SrAu2ZnGa (I-4m2), Cd substituting for Ga, 1 in 5 | AM05 | electronic density of states near the Fermi level (within about 0.4 eV) 0.449 states/eV per atom
SrLaSi₄ (I4̄m2), neutral V_Sr, simulation box of 30 atoms | PBEsol | electronic density of states near the Fermi level (within about 0.4 eV) 0.328 states/eV per atom
ZrPtSe₂Te₂ (P3m1), Sb_Se (next to 3 Zr), 1 out of 8 | LDA | electronic density of states near the Fermi level (within about 0.4 eV) 0.251 states/eV per atom
HfTiNbSi₆ (Cm) | r²SCAN | electronic density of states near the Fermi level (within about 0.4 eV) 0.526 states/eV per atom
SrPd3Au2 (P6/mmm) | TM | electronic density of states near the Fermi level (within about 0.4 eV) 0.591 states/eV per atom
SnPt3S5Te3 (P1) | optB88-vdW | electronic density of states near the Fermi level (within about 0.4 eV) 0.227 states/eV per atom
Hf2Zr2TaSe10 (P-3m1), neutral Ta-on-Zr antisite, 45-atom cell | r²SCAN+D3(BJ) | electronic density of states near the Fermi level (within about 0.4 eV) 0.276 states/eV per atom
MgTi₅Ni₆ (C2/m), Nb_Ti (site 2 of 3), 1 out of 10 | HSE06 | electronic density of states near the Fermi level (within about 0.4 eV) 0.572 states/eV per atom
V₁₂AuSi₃ (Pmmm) | HSE06 | electronic density of states near the Fermi level (within about 0.4 eV) 0.799 states/eV per atom
Pt2GeSi (Pmma) | optB88-vdW | electronic density of states near the Fermi level (within about 0.4 eV) 0.219 states/eV per atom
A15 V₃Co, As_Co, 1 out of 8 | HISS (remark: doubtful: the average over energy may be far from the value at the Fermi level itself, and can even change the other way) | electronic density of states near the Fermi level (within about 0.4 eV) 0.543 states/eV per atom
Ca₂Ag₄Zn₃Al (C222), Li_Zn (8-fold site), 1 out of 9 | HSE06 (remark: doubtful) | electronic density of states near the Fermi level (within about 0.4 eV) 0.350 states/eV per atom
Ta₈Nb₂C₅ (P1̄) | HSE06 | electronic density of states near the Fermi level (within about 0.4 eV) 0.217 states/eV per atom
MnNi₂Al₃ (P4/mmm), Hg_Al (13-fold site), 1 out of 12 | HISS | electronic density of states near the Fermi level (within about 0.4 eV) 0.252 states/eV per atom | spin polarization near the Fermi level 0.53 % | total magnetic moment per cell 15.63 Bohr magnetons | largest atomic spin magnetic moment 4.327 Bohr magnetons
TiAl₃ (C2/m), Sc_Ti, 1 out of 9 | MS-B86bl | electronic density of states near the Fermi level (within about 0.4 eV) 0.515 states/eV per atom
Y2Rh3Cu (R-3m), neutral Cu vacancy, 24-atom cell | rev-vdW-DF2 | electronic density of states near the Fermi level (within about 0.4 eV) 0.847 states/eV per atom